Crystal	Symmetry	System	Method	Remark	Mean electron mass [electron masses]
ordered SrBr0.75Cl0.25I	#1	-	LDA	-	0.30
ordered CoPSe0.5S0.5	#4	-	LDA+U	doubtful	2.03
ordered Cd0.25Hg0.25Zn0.5S	#160	-	rev-vdW-DF2	-	0.09
HgAlSF	P3m1	-	r2SCAN+D3(BJ)	doubtful	0.42
ordered Rb0.25K0.75BrF	#38	-	PBEsol	-	1.00
BaPH	#160	-	r2SCAN	-	0.45
ordered Sc0.5Al0.5N	#160	under 16 GPa	LDA	doubtful	1.43
ordered Pb2SnSe0.5S0.5Te2	#5	-	r2SCAN+rVV10	doubtful: the gap is so narrow that the bands may be inverted	0.14
HgIn2SnI4	C2/m	-	r2SCAN	-	0.32
magnesium selenate (MgSeO4)	#31	-	HLE17	-	0.69
PbB2SnO6	R-3	-	HSE06	-	0.51
ordered Mg0.75Zn0.25Se	#65	-	r2SCAN	-	0.24
Ti2N2O	#36	-	r2SCAN+D3(BJ)	-	0.92
KGeH3	R3m	-	vdW-DF-cx	-	0.60
ZnSr2O3	#71	-	LDA	-	0.31
SnAu2MgTe4	#82	-	HISS+SOC	-	0.05